Within r2SCAN + spin-orbit coupling, Al3Y5C4 in #127 (at the r2SCAN equilibrium geometry) is found to have a specific Sharvin conductance, (001) plane of 0.275 ×10¹⁵ S/m², a specific Sharvin conductance, (100) plane of 0.190 ×10¹⁵ S/m², a specific Sharvin conductance, (110) plane of 0.201 ×10¹⁵ S/m², a specific Sharvin conductance, (101) plane of 0.271 ×10¹⁵ S/m² and a specific Sharvin conductance, (111) plane of 0.267 ×10¹⁵ S/m². Within LAK, Sc3MgRu2 in P4/mmm (r2SCAN structure) is found to have a specific Sharvin conductance, (001) plane of 0.517 ×10¹⁵ S/m², a specific Sharvin conductance, (100) plane of 0.522 ×10¹⁵ S/m², a specific Sharvin conductance, (110) plane of 0.591 ×10¹⁵ S/m², a specific Sharvin conductance, (101) plane of 0.561 ×10¹⁵ S/m² and a specific Sharvin conductance, (111) plane of 0.602 ×10¹⁵ S/m². Within LAK, ThCr2Si2-type Ir2YSi2 (remark: not checked against measurements) is found to have a specific Sharvin conductance, (001) plane of 0.533 ×10¹⁵ S/m², a specific Sharvin conductance, (100) plane of 0.382 ×10¹⁵ S/m², a specific Sharvin conductance, (110) plane of 0.365 ×10¹⁵ S/m², a specific Sharvin conductance, (101) plane of 0.410 ×10¹⁵ S/m², a specific Sharvin conductance, (111) plane of 0.390 ×10¹⁵ S/m² and a mean ballistic G/A, averaged over all planes of 0.436 ×10¹⁵ S/m². Within PBEsol, Co6ZrGe6 in #191 (at the r2SCAN equilibrium geometry) is found to have a specific Sharvin conductance, (0001) plane of 0.746 ×10¹⁵ S/m², a specific Sharvin conductance, (10-10) plane of 0.299 ×10¹⁵ S/m², a specific Sharvin conductance, (11-20) plane of 0.303 ×10¹⁵ S/m² and a specific Sharvin conductance, (10-11) plane of 0.448 ×10¹⁵ S/m². GaHfNi2 in #225 (at the r2SCAN equilibrium geometry) was studied in HSE06, where its specific Sharvin conductance, (001) plane equals 0.597 ×10¹⁵ S/m², its specific Sharvin conductance, (110) plane equals 0.656 ×10¹⁵ S/m² and its specific Sharvin conductance, (111) plane equals 0.696 ×10¹⁵ S/m². FeB-type hafnium monosilicide in #62 was studied in PBEsol (remark: not checked against measurements), where its specific Sharvin conductance, (001) plane equals 0.232 ×10¹⁵ S/m², its specific Sharvin conductance, (100) plane equals 0.242 ×10¹⁵ S/m², its specific Sharvin conductance, (010) plane equals 0.255 ×10¹⁵ S/m², its specific Sharvin conductance, (110) plane equals 0.249 ×10¹⁵ S/m², its specific Sharvin conductance, (101) plane equals 0.242 ×10¹⁵ S/m² and its specific Sharvin conductance, (011) plane equals 0.253 ×10¹⁵ S/m². Within HSE06, Ni3La2 in #64 (after r2SCAN structural relaxation, unit cell with a < c < b) is found to have a specific Sharvin conductance, (111) plane of 0.390 ×10¹⁵ S/m². B2 AgSc in #221 was studied in TASK (remark: not checked against measurements), where its specific Sharvin conductance, (001) plane equals 0.685 ×10¹⁵ S/m², its specific Sharvin conductance, (110) plane equals 0.781 ×10¹⁵ S/m², its specific Sharvin conductance, (111) plane equals 0.829 ×10¹⁵ S/m² and its mean ballistic G/A, averaged over all planes equals 0.774 ×10¹⁵ S/m². MoP in P-6m2 was studied in r²SCAN (remark: not checked against measurements), where its specific Sharvin conductance, (0001) plane equals 0.738 ×10¹⁵ S/m², its specific Sharvin conductance, (10-10) plane equals 0.594 ×10¹⁵ S/m², its specific Sharvin conductance, (11-20) plane equals 0.601 ×10¹⁵ S/m², its specific Sharvin conductance, (10-11) plane equals 0.684 ×10¹⁵ S/m² and its mean ballistic G/A, averaged over all planes equals 0.659 ×10¹⁵ S/m². Laves phase Cu3Mg2Si was studied in LAK (remark: not checked against measurements), where its specific Sharvin conductance, (0001) plane equals 0.654 ×10¹⁵ S/m², its specific Sharvin conductance, (10-10) plane equals 0.397 ×10¹⁵ S/m², its specific Sharvin conductance, (11-20) plane equals 0.415 ×10¹⁵ S/m², its specific Sharvin conductance, (10-11) plane equals 0.484 ×10¹⁵ S/m² and its mean ballistic G/A, averaged over all planes equals 0.512 ×10¹⁵ S/m². Sc5Pd4Si6 in Immm (r2SCAN structure, axes a < b < c) was studied in PBEsol, where its specific Sharvin conductance, (001) plane equals 0.133 ×10¹⁵ S/m², its specific Sharvin conductance, (100) plane equals 0.276 ×10¹⁵ S/m², its specific Sharvin conductance, (010) plane equals 0.192 ×10¹⁵ S/m², its specific Sharvin conductance, (110) plane equals 0.264 ×10¹⁵ S/m², its specific Sharvin conductance, (101) plane equals 0.268 ×10¹⁵ S/m² and its specific Sharvin conductance, (011) plane equals 0.178 ×10¹⁵ S/m². Within r²SCAN, InCu4Ca in #216 (at the r2SCAN equilibrium geometry) is found to have a specific Sharvin conductance, (001) plane of 0.601 ×10¹⁵ S/m², a specific Sharvin conductance, (110) plane of 0.653 ×10¹⁵ S/m² and a specific Sharvin conductance, (111) plane of 0.647 ×10¹⁵ S/m². AlPtY in #62 (geometry optimized at the r²SCAN level, axis convention b < a < c) was studied in PBEsol, where its specific Sharvin conductance, (001) plane equals 0.308 ×10¹⁵ S/m², its specific Sharvin conductance, (100) plane equals 0.410 ×10¹⁵ S/m², its specific Sharvin conductance, (010) plane equals 0.429 ×10¹⁵ S/m², its specific Sharvin conductance, (110) plane equals 0.439 ×10¹⁵ S/m², its specific Sharvin conductance, (101) plane equals 0.394 ×10¹⁵ S/m² and its specific Sharvin conductance, (011) plane equals 0.406 ×10¹⁵ S/m². Within HSE06, Heusler LuPd2In in Fm-3m (r2SCAN structure) is found to have a specific Sharvin conductance, (001) plane of 0.709 ×10¹⁵ S/m², a specific Sharvin conductance, (110) plane of 0.749 ×10¹⁵ S/m² and a specific Sharvin conductance, (111) plane of 0.791 ×10¹⁵ S/m². Cu2Sr2O5 in #55 (structure optimized with r2SCAN, axes chosen so that b > a > c) was studied in PBEsol (remark: it has a gap, or nearly one, in some functional, so may be no metal), where its specific Sharvin conductance, (111) plane equals 0.291 ×10¹⁵ S/m². Within r2SCAN + spin-orbit coupling, ZrGa2-type TiAl2 (in the setting with a < b) (remark: not checked against measurements) is found to have a specific Sharvin conductance, (001) plane of 0.327 ×10¹⁵ S/m², a specific Sharvin conductance, (100) plane of 0.473 ×10¹⁵ S/m², a specific Sharvin conductance, (010) plane of 0.401 ×10¹⁵ S/m², a specific Sharvin conductance, (110) plane of 0.459 ×10¹⁵ S/m², a specific Sharvin conductance, (101) plane of 0.422 ×10¹⁵ S/m² and a specific Sharvin conductance, (011) plane of 0.335 ×10¹⁵ S/m². Within r2SCAN + spin-orbit coupling, LiIr3 in Imm2 (r2SCAN structure, axes a < c < b) is found to have a specific Sharvin conductance, (001) plane of 0.738 ×10¹⁵ S/m², a specific Sharvin conductance, (100) plane of 1.10 ×10¹⁵ S/m², a specific Sharvin conductance, (010) plane of 0.633 ×10¹⁵ S/m², a specific Sharvin conductance, (110) plane of 1.08 ×10¹⁵ S/m², a specific Sharvin conductance, (101) plane of 1.02 ×10¹⁵ S/m² and a specific Sharvin conductance, (011) plane of 0.744 ×10¹⁵ S/m². CuLi2As in #194 (at the r2SCAN equilibrium geometry) was studied in r2SCAN + spin-orbit coupling, where its specific Sharvin conductance, (0001) plane equals 0.0538 ×10¹⁵ S/m², its specific Sharvin conductance, (10-10) plane equals 0.138 ×10¹⁵ S/m², its specific Sharvin conductance, (11-20) plane equals 0.138 ×10¹⁵ S/m² and its specific Sharvin conductance, (10-11) plane equals 0.129 ×10¹⁵ S/m². SnBa in #63 (structure optimized with r2SCAN, axes chosen so that b > a > c) was studied in r²SCAN, where its specific Sharvin conductance, (001) plane equals 0.125 ×10¹⁵ S/m², its specific Sharvin conductance, (100) plane equals 0.0879 ×10¹⁵ S/m², its specific Sharvin conductance, (010) plane equals 0.0423 ×10¹⁵ S/m², its specific Sharvin conductance, (110) plane equals 0.0848 ×10¹⁵ S/m², its specific Sharvin conductance, (101) plane equals 0.112 ×10¹⁵ S/m² and its specific Sharvin conductance, (011) plane equals 0.118 ×10¹⁵ S/m². Within LAK, cubic Pt3Zr (at the r2SCAN equilibrium geometry) is found to have a specific Sharvin conductance, (001) plane of 0.106 ×10¹⁵ S/m², a specific Sharvin conductance, (110) plane of 0.118 ×10¹⁵ S/m² and a specific Sharvin conductance, (111) plane of 0.121 ×10¹⁵ S/m². Ni5La2C3 in #127 (at the r2SCAN equilibrium geometry) was studied in LAK, where its specific Sharvin conductance, (001) plane equals 0.0895 ×10¹⁵ S/m², its specific Sharvin conductance, (100) plane equals 0.0846 ×10¹⁵ S/m², its specific Sharvin conductance, (110) plane equals 0.0781 ×10¹⁵ S/m², its specific Sharvin conductance, (101) plane equals 0.0921 ×10¹⁵ S/m² and its specific Sharvin conductance, (111) plane equals 0.0912 ×10¹⁵ S/m². Within r²SCAN, CaPdPb in P-62m (r2SCAN structure) is found to have a specific Sharvin conductance, (0001) plane of 0.360 ×10¹⁵ S/m², a specific Sharvin conductance, (10-10) plane of 0.322 ×10¹⁵ S/m², a specific Sharvin conductance, (11-20) plane of 0.325 ×10¹⁵ S/m² and a specific Sharvin conductance, (10-11) plane of 0.383 ×10¹⁵ S/m². Within HSE06, HgPd5As in #123 (at the r2SCAN equilibrium geometry) is found to have a specific Sharvin conductance, (001) plane of 0.537 ×10¹⁵ S/m², a specific Sharvin conductance, (100) plane of 0.483 ×10¹⁵ S/m², a specific Sharvin conductance, (110) plane of 0.533 ×10¹⁵ S/m², a specific Sharvin conductance, (101) plane of 0.517 ×10¹⁵ S/m² and a specific Sharvin conductance, (111) plane of 0.531 ×10¹⁵ S/m². Within LAK, Ir3Lu2Si5 in #72 (structure optimized with r2SCAN, axes chosen so that b > a > c) is found to have a specific Sharvin conductance, (111) plane of 0.272 ×10¹⁵ S/m².